Simulation summary

Compound; Symmetry; Case; Functional; Remark; Result
Al5SeP4; R-3m, no. 166; -; r2SCAN meta-GGA; -; "mass per unit volume 3.343 g/cm³; average nearest-neighbor distance ⟨d_NN⟩ 2.502 Å; cell parameter a 3.616 Å; cell parameter along the c axis 44.45 Å; average Al-site bond length (6 nearest neighbors) 2.563 Å"
CTe2; P42/mnm, no. 136; under an applied pressure of 3 GPa; rVV10; -; average volume per atom 29 Å3/atom
MgHgZn2Te4; Aem2; -; r2SCAN meta-GGA; -; electron band mass 0.11 m0
beta-Zn2V2O7; C2/m; +1.8% shear strain between [010] and [100]; DFT (PBEsol); doubtful: it relaxed to a cell whose proportions differ from the given one's by over 8%; electron band mass 1.34 m0